Computed values

CoRu2Zr3 (P4/mmm, no. 123) / r2SCAN meta-GGA / quadrupole coupling size (Ru): 3.22 MHz / highest NQR line (Ru): 0.967 MHz
Sb2SiTi4V (I4/mcm, no. 140) / r2SCAN meta-GGA / quadrupole coupling size (V): 4.49 MHz / highest NQR line (V): 0.961 MHz / field gradient Vzz (Si): 3.66 ×10²¹ V/m² / field gradient's asymmetry (Si): 0.01 / field gradient Vzz (Sb): 11.2 ×10²¹ V/m² / field gradient's asymmetry (Sb): 0.50
ScMg2Ag8 (C2/m) / r2SCAN meta-GGA / reflectance (450 nm): 68 % / reflectance (550 nm): 68 % / reflectance (633 nm): 71 % / reflectance (650 nm): 71 %
CMgZr3 (Cmcm, no. 63) / r2SCAN meta-GGA / resistivity times mean free path along worst axis: 32.2 ×10⁻¹⁶ Ω m²